Simulation summary

[ωB97M-V/SMD//B3LYP-D4] the aqueous cleavage of the B-O bond of BF2-OSi(OH)3 (a cluster model of borosilicate glass) by F⁻ with NH4⁺, 3 further explicit waters, etchant at 1 mol/L, its parts already together, associative path (remark: this method missed its lab check; no saddle was found, so a constrained structure stands in for it; in ωB97M-V/SMD it lies below a neighboring minimum, so is no barrier from that side): first transition-state Gibbs energy referenced to infinitely separated reactants (boron–oxygen bond formation and 2 hydrogen transfers, 25 °C) = 10.6 kJ/mol
[ωB97M-V/C-PCM//B3LYP-D4] aqueous-phase attack of H2O on the oxide of SiGe (modeled by the Ge(OH)F₂-OSiH₃ cluster) with rupture of the Ge–O bond, microsolvated by 3 additional waters, in pure water, associative channel (remark: this method missed its lab check; no saddle was found, so a constrained structure stands in for it; in ωB97M-V/SMD it lies below a neighboring minimum, so is no barrier from that side): G(TS1) − G(separated reactants) for Ge–O formation at 25 °C = 14.5 kJ/mol
[LC-ωPBE-D3(BJ)/SMD//B3LYP-D4] neutral hydrolysis of the Ge–N bond of GeF₃-NHGe(OH)₃ (a model cluster for the oxidized germanium nitride surface) in water, microsolvated by 3 additional waters, in pure water, associative channel (remark: this method missed its lab check; no saddle was found, so a constrained structure stands in for it): G(TS1) − G(separated reactants) for Ge–O formation at 25 °C = 18.0 kJ/mol
[ωB97M-V/C-PCM//B3LYP-D4] H₃PO₄ attack on a Sn(OH)₃-OSn(OH)₃ cluster representing SnO₂ with Sn–O bond rupture in aqueous medium, explicit solvation +1 H₂O, etchant 1 mol·L⁻¹, initial binding of the incoming group at the metal (remark: this method missed its lab check; in ωB97M-V/SMD it lies below a neighboring minimum, so is no barrier from that side; includes the metal's uptake of water; the metal may hold too few waters; forms with a further bridge, which can be much lower, were left out): G(TS1) − G(separated reactants) for Sn–O formation at 25 °C = -42.3 kJ/mol, ΔG(TS3, Sn–O cleavage) vs. separated reactants at 25 °C = -22.3 kJ/mol
[ωB97M-V/SMD//B3LYP-D4] reaction SiH(OSiH₃)₂-SiH₃ + OH⁻ (Si-Si cleavage, aqueous, Si native oxide cluster model), 3 additional explicit water molecules, 1 M etchant, associative mechanism (remark: this method missed its lab check): Gibbs free energy of the first transition state (Si-O bond formation and H transfer) relative to the separated reactants at 25 °C = 35.7 kJ/mol
[r2SCAN-D4/SMD//B3LYP-D4] the aqueous cleavage of the Si-Ge bond of SiH2(GeH3)-GeH3 (a cluster model of SiGe) by water, 2 further explicit waters, in pure water, direct path with no adduct (remark: this method missed its lab check; no saddle was found, so a constrained structure stands in for it): ΔG‡(TS1) from separated reactants for Si–O formation, Si–Ge cleavage and H transfer at 25 °C = 125.9 kJ/mol
[PBE0-D3(BJ)/SMD//B3LYP-D4] wet HF etching of the Si–O bond in Si(CH₃)₂–O of the cyclic organosilicate low-k model Si(CH₃)₂O(SiH₂O), aqueous, 3 additional explicit water molecules, 1 M etchant, associative mechanism (remark: this method missed its lab check; a structure keeps a stray imaginary mode): Gibbs free energy of the first transition state (Si-F bond formation and H transfer) relative to the separated reactants at 25 °C = 38.2 kJ/mol, Gibbs free energy of the intermediate (adduct) relative to the separated reactants at 25 °C = 27.6 kJ/mol, ΔG_TS2 relative to the free reactants (Si-O breaking, T = 25 °C) = 35.3 kJ/mol
[LC-ωPBE-D3(BJ)/SMD//B3LYP-D4] aqueous-phase oxidation of In(OH)₂(H₂O)-PH₂ (a model cluster for InP) with Br₂ at the In-P bond, 3 more waters included explicitly, 1 mol dm⁻³ etchant, oxidation proceeds stepwise (remark: this method missed its lab check; no saddle was found, so a constrained structure stands in for it; includes the metal's uptake of water; the metal may hold too few waters): Gibbs energy of the first transition state relative to the separated reactants, P-Br forms and Br-Br breaks, 25 °C = 7.3 kJ/mol
[ωB97M-V/C-PCM//B3LYP-D4] the aqueous cleavage of the Zr-O bond of Zr(OH)2F-OZr(OH)3 (a cluster model of ZrO2) by HF, 3 further explicit waters, etchant at 1 mol/L, a path on which the metal first binds the new group (remark: this method missed its lab check; includes the metal's uptake of water; the metal may hold too few waters; forms with a further bridge, which can be much lower, were left out): G(TS1) − G(separated reactants) for Zr–F formation at 25 °C = -96.1 kJ/mol, free energy of intermediate 1 (bond not yet cleaved, new ligand other than water bound to the metal) at 25 °C with respect to the separated reactants = -181.2 kJ/mol, TS2 free energy vs. free reactants (2 H transfers, 25 °C) = -117.0 kJ/mol, Gibbs energy of the 2nd intermediate with respect to the infinitely separated reactants at 25 °C (bond retained, new group other than water coordinated to the metal) = -183.3 kJ/mol, ΔG(TS3, Zr–O cleavage) vs. separated reactants at 25 °C = -122.9 kJ/mol
[LC-ωPBE-D3(BJ)/SMD//B3LYP-D4] the aqueous cleavage of the Zr-O bond of Zr(OH)3-OSi(OH)3 (a cluster model of a silicate of Zr) by HF2⁻, 3 further explicit waters, etchant at 1 mol/L, a path on which the metal first binds the new group (remark: this method missed its lab check; includes the metal's uptake of water; the metal may hold too few waters; forms with a further bridge, which can be much lower, were left out): G(TS1) − G(separated reactants) for Zr–F formation at 25 °C = -12.9 kJ/mol
[LC-ωPBE-D3(BJ)/SMD//B3LYP-D4] cleavage of the Si–Cl bond in the Si(SiH₃)₃–Cl cluster model of halogen-etched silicon by HF₂⁻ in aqueous solution, 6 additional explicit water molecules, 1 M etchant, associative mechanism (remark: this method missed its lab check; no saddle was found, so a constrained structure stands in for it): Gibbs free energy of the first transition state (Si-F bond formation and H transfer) relative to the separated reactants at 25 °C = 44.2 kJ/mol, ΔG_TS2 relative to the free reactants (Si-Cl breaking, T = 25 °C) = 4.7 kJ/mol
[LC-ωPBE-D3(BJ)/SMD//B3LYP-D4] the aqueous oxidation of the Si-H bond of SiH3-H by ClO⁻, 3 further explicit waters, etchant at 1 mol/L, multistep oxidation (remark: this method missed its lab check; no saddle was found, so a constrained structure stands in for it): G(TS1) − G(separated reactants) for Si–O formation at 25 °C = 61.8 kJ/mol
[ωB97M-V/C-PCM//B3LYP-D4] the aqueous cleavage of the Ge-O bond of Ge(GeH3)3-OGeH3 (a cluster model of germanium's native oxide) by HF, 3 further explicit waters, etchant at 1 mol/L, associative path (remark: this method missed its lab check; no saddle was found, so a constrained structure stands in for it): G(TS1) − G(separated reactants) for Ge–F formation at 25 °C = 107.7 kJ/mol, ΔG_TS2 relative to the free reactants (Ge-O breaking, T = 25 °C) = 23.1 kJ/mol
[LC-ωPBE-D3(BJ)/SMD//B3LYP-D4] SiF₃-N(SiH₃)₂ + H2O reaction in aqueous solution (Si–N cleavage, silicon nitride cluster model), microsolvated by 4 additional waters, in pure water, associative channel (remark: this method missed its lab check; no saddle was found, so a constrained structure stands in for it): G(TS1) − G(separated reactants) for Si–O formation at 25 °C = 33.7 kJ/mol
[PBE0-D3(BJ)/SMD//B3LYP-D4] the aqueous cleavage of the Ge-O bond of Ge(OH)-OGeOH (a cluster model of GeO) by HF, 3 further explicit waters, etchant at 1 mol/L, associative path (remark: this method missed its lab check; no saddle was found, so a constrained structure stands in for it): first transition-state Gibbs energy referenced to infinitely separated reactants (germanium–fluorine bond formation and 2 hydrogen transfers, 25 °C) = 21.3 kJ/mol, Gibbs energy of the fourth transition state relative to the separated reactants (Ge-O forms and Ge-O breaks, 25 °C) = -4.0 kJ/mol
[ωB97M-V/SMD//B3LYP-D4] Si-Si scission by NH₂O⁻(aq) (Si model cluster: SiF₃-SiH₃), 3 additional explicit water molecules, 1 M etchant, associative mechanism (remark: this method missed its lab check; no saddle was found, so a constrained structure stands in for it): G(TS1) − G(separated reactants) for Si–N formation at 25 °C = 38.3 kJ/mol